Simulation summary

With DFT (r2SCAN), we obtain for CrAlPtO₆ (space group P4₂nm) a rms displacement along one axis at 0 K (Pt) of 0.023 Å, a rms displacement along one axis at 0 K (Al) of 0.043 Å, a rms displacement along one axis at 0 K (Cr) of 0.035 Å and a rms displacement along one axis at 0 K (O) of 0.049 Å.
With DFT (r2SCAN), we obtain for K₃NpO₆ (space group P2₁/c) a rms displacement at 298 K (O, a) of 0.136 Å, a rms displacement at 298 K (O, b) of 0.132 Å and a rms displacement at 298 K (O, c) of 0.123 Å.